Simulation summary

According to PET-OMat-S (machine-learned potential), W2Ta5Mo (P4/mmm) has an enthalpy of mixing ΔH_mix from the Fm-3m end members WMo3 and WTa3 of -63.20 meV per atom.